formula	symmetry	system	theory	remark	result
HfZrO<sub>4</sub>	Pc	yttrium–fluorine complex (YZr–FO), polar orthorhombic phase, Hf and Zr in alternate (001) planes, charge -1, spin 1/2, on the O site with 1 Hf and 2 Zr at a mean 2.11 Å, about C1 symmetry, nucleus: Zr with 7 O at 2.07 to 2.22 Å, 3.33 Å from the atom with the most spin	PBEsol on HSE06 geometries	not checked against measurements; this charge is never the stable one; the sign means little, as η is near 1	quadrupole interaction constant eQV_zz/h for zirconium-91 13.8 MHz
monoclinic ZrO<sub>2</sub>	-	tantalum–aluminum complex (TaZr–AlZr), charge +1, spin 1/2, about C1 symmetry, nucleus: Zr with 7 O at 2.04 to 2.36 Å, 2.36 Å from the atom with the most spin	r2SCAN on HSE06 geometries	a lower, rearranged state exists	quadrupole interaction constant eQV_zz/h for zirconium-91 -36.3 MHz; Voronoi spin population of the atom -0.011 electrons